First-principles data

the fourth transition state in the aqueous cleavage of the Si-N bond of Si(NH2)3-N(SiH3)2 (a cluster model of silicon nitride) by HF with acetic acid (3 further explicit waters, etchant at 1 mol/L, its parts already together, associative path; at this point: H transfer) was studied in ωB97M-V/SMD//B3LYP-D4, where its bond order (Wiberg) of the Si–N linkage to the departing fragment equals 0.61, its q_IAO(central Si) equals 1.74 e and its partial charge on the leaving nitrogen from intrinsic atomic orbital analysis equals -1.32 e.
AlH(CH3)I on Al/Sc-terminated Al3Sc(111) was studied in rev-vdW-DF2 (remark: some starts fell apart, so it may be short-lived), where its change in zero-point energy upon adsorption equals 0.01 eV, its net Bader charge of the adsorbate equals -0.98 e, its adsorption-induced work function change at a coverage of one adsorbate per 1.16 nm² equals -0.03 eV and its highest harmonic vibrational frequency of the adsorbate equals 3023 cm^-1.
Within scalar-relativistic Hartree-Fock, an isolated system of one neutral sulfur atom and one neutral yttrium atom (lowest state identified, atoms colliding head-on, vs. initial relative kinetic energy) (remark: not checked against measurements) is found to have a r_min(E = 1 eV) of 1.817 Å, a r_min(E = 3 eV) of 1.746 Å, a r_min(E = 10 eV) of 1.586 Å, a r_min(E = 30 eV) of 1.349 Å, a r_min(E = 100 eV) of 1.053 Å and a r_min(E = 300 eV) of 0.787 Å.
The reaction Hf(acnac)* + 3 F* → Hf vacancy + HfF3(acnac)(g) (acnac = 4-iminopent-2-en-2-olate) at a top Hf atom (originally bonded to already come out onto the surface, 6.3 Å from its site, and has 6 F) on fluorinated m-HfO2(-111) with 18.3 F/nm² (1.31 nm² cell of a rebuilt version of the surface) was studied in rev-vdW-DF2//r2SCAN+rVV10 (remark: not checked against measurements; the surface has many rebuilt forms, and lower ones may exist; the surface is metastable, as it has a lower form), where its desorption energy (E_des) of the etch product equals 2.60 eV.
Within r2SCAN-D4//ωB97X-D3(BJ), gaseous SnCl3(OSiH3) (name: trichloro(siloxo)tin) (remark: not checked against measurements; the ion is at best metastable) is found to have an adiabatic ionization energy of 10.24 eV.
Within transition-state theory on r2SCAN+rVV10, the reaction P-O + NH3 → P-NH2 + H-O of one molecule with one P-O bond in P2O5-SiO2 glass with an atomic ratio Si:P of 8:1 (model composition Si32P4O74) (one typical site, d(P–O) = 1.55 Å, ∠P–O–Si = 147°, attacked P coordination 4 O, leaving O coordination 1 P + 1 Si) (remark: not checked against measurements; the glass is a bond-switching model; no tunnelling or back reaction) is found to have a log₁₀ A (pre-exponential factor A in s⁻¹, with zero-point correction, 25 °C) of 12.2, a log10 of the reaction rate constant k in s⁻¹ at 400 °C, starting from the molecular precursor state beside the bond of -2.6, a log10(r/s⁻¹) for the per-bond rate r at 400 °C and an equilibrium gas pressure of 1 bar of -7.6, a log₁₀ A (pre-exponential factor A in s⁻¹, with zero-point correction, 400 °C) of 11.7, a log10 of the reaction rate constant k in s⁻¹ at 900 °C, starting from the molecular precursor state beside the bond of 3.3 and a log10(r/s⁻¹) for the per-bond rate r at 900 °C and an equilibrium gas pressure of 1 bar of -2.5.
the reaction cyclo[CH2CH2CHCHCH]* → CpH* + H* on Sc/Si-terminated ScSi(010) (axes c < a < b) was studied in rev-vdW-DF2 (remark: the barrier may be too low, as DFT didn't follow the whole path), where its TS C···H distance (bond cleavage) equals 1.86 Å, its imaginary frequency of the transition state (magnitude, rigid slab) equals 548 cm^-1, its net QTAIM charge on the adsorbate in the transition state equals -1.24 e and its zero-point energy contribution to the forward activation barrier equals -0.17 eV.
One impact of a neutral 25 eV Ar atom on non-crystalline SiO2 having 1.4 free OH groups per nm² of surface (incident along the normal, on a line that passes 1.52 Å from O 3.6 Å below the top and 1.12 Å from O 6.3 Å below the top, slab at 0 K) was studied in r2SCAN molecular dynamics (remark: one trajectory, not a mean; a learned potential made the glass), where its deepest penetration of the argon projectile beneath the uppermost slab atom (negative if it stays above that atom) equals 5.22 Å, its closest approach d_min of the incident particle to any H atom equals 2.74 Å, its closest approach d_min of the incident particle to any O atom equals 1.90 Å and its closest approach d_min of the incident particle to any Si atom equals 1.66 Å.